Calculated properties

With PBEsol, we obtain for MgBe2Te3 [Cc] a bulk modulus B of 50 GPa.
With PBEsol, we obtain for Cd5SSe2Te2 [Cm, #8] a bulk modulus B of 49 GPa.
Calculations on Sn3TeSe3 [P21/m, #11] with MACE-MPA-0 (machine-learned potential) yield a bulk modulus B of 28 GPa.
Calculations on Zr2VMo2Ir [Cmcm, #63] with PET-OMAD-S (machine-learned potential) yield a bulk modulus B of 183 GPa.
Calculations on MgYPdAu [F-43m, #216] with PET-OMAD-S (machine-learned potential) yield a bulk modulus B of 92 GPa.
Calculations on Ru2Co3Cu5 [P-6m2, #187] with PET-OMat-S (machine-learned potential) yield a bulk modulus B of 164 GPa.
With PET-OMat-S (machine-learned potential), we obtain for TaV3Ga2C2 [P3m1] a bulk modulus B of 169 GPa.
Calculations on Zr2SiGeO8 [I-4m2, #119] with MACE-MPA-0+D3(BJ) (machine-learned potential) yield a bulk modulus B of 206 GPa.